Computed values

When Sn2GaZr5 in No. 140 is calculated with BLYP, the density of electronic states g(E) within roughly 0.4 eV on either side of the Fermi level is 0.988 states/eV per atom.

We ran r²SCAN+SOC on Li incorporated on the Pd sublattice (LiPd) in Tl2Pd in No. 140 (on 1 of 8 sublattice sites) and found that its density of electronic states g(E) within roughly 0.4 eV on either side of the Fermi level is 0.397 states/eV per atom.

When AgCu in P4mm is calculated with SOGGA, the density of electronic states g(E) within roughly 0.4 eV on either side of the Fermi level is 0.282 states/eV per atom.

When Mn substituting for Ta in TaMoN in P4/nmm (1 in 8) is calculated with DFT-PBEsol, the density of electronic states g(E) within roughly 0.4 eV on either side of the Fermi level is 0.344 states/eV per atom, the spin polarization near the Fermi level is 14.66 %, the cell spin magnetic moment is 3.604 Bohr magnetons and the maximum site-projected spin moment is 3.406 Bohr magnetons.

We ran DFT-HSE06 on a neutral W-on-Co antisite (WCo) in Co3Ru3W2 in No. 187 (24 atoms per supercell) and found that its density of electronic states g(E) within roughly 0.4 eV on either side of the Fermi level is 0.541 states/eV per atom.

When Cd incorporated on the Ag sublattice (CdAg) in Al2AgSc2 in No. 127 (on 1 of 6 sublattice sites) is calculated with DFT-PBEsol, the density of electronic states g(E) within roughly 0.4 eV on either side of the Fermi level is 0.690 states/eV per atom.

We ran DFT-PBEsol on Mo10B5C in No. 22 (well-separated dopants) and found that its density of electronic states g(E) within roughly 0.4 eV on either side of the Fermi level is 0.546 states/eV per atom.

When Cd incorporated on the Al sublattice (CdAl) (site 6 of 10) in Al5Ag in No. 156 (on 1 of 40 sublattice sites) is calculated with DFT-r2SCAN, the density of electronic states g(E) within roughly 0.4 eV on either side of the Fermi level is 0.341 states/eV per atom.

We ran DFT-r2SCAN on a neutral W vacancy in TaW2MoSe8 in P-6m2 (36-atom cell) and found that its density of electronic states g(E) within roughly 0.4 eV on either side of the Fermi level is 0.407 states/eV per atom.

We ran DFT-r2SCAN on Cu4Ni2Pt in No. 160 and found that its density of electronic states g(E) within roughly 0.4 eV on either side of the Fermi level is 0.684 states/eV per atom and its maximum site-projected spin moment is 0.379 Bohr magnetons.

We ran OFR2 on Zr7C3N4 in No. 12 and found that its density of electronic states g(E) within roughly 0.4 eV on either side of the Fermi level is 0.265 states/eV per atom.

We ran r²SCAN+D3(BJ) on Se incorporated on the S sublattice (SeS) (site 3 of 4) in PtSTe in No. 6 (on 1 of 16 sublattice sites) and found that its density of electronic states g(E) within roughly 0.4 eV on either side of the Fermi level is 0.307 states/eV per atom.

When a neutral C vacancy defect (VC) in Hf6CN5 in No. 148 (48 atoms per supercell) is calculated with DFT-HSE06, the density of electronic states g(E) within roughly 0.4 eV on either side of the Fermi level is 0.206 states/eV per atom.

We ran vdW-DF-cx on ordered PtTe0.375Se0.625 in No. 8 and found that its density of electronic states g(E) within roughly 0.4 eV on either side of the Fermi level is 0.472 states/eV per atom.

When Pb substituting for Sn in In3SnBi in P-1 (1 in 6) is calculated with r²SCAN+rVV10, the density of electronic states g(E) within roughly 0.4 eV on either side of the Fermi level is 0.383 states/eV per atom.

When ordered Sr0.5Ca0.5RuO3 in No. 38 is calculated with DFT-r2SCAN, the density of electronic states g(E) within roughly 0.4 eV on either side of the Fermi level is 0.628 states/eV per atom.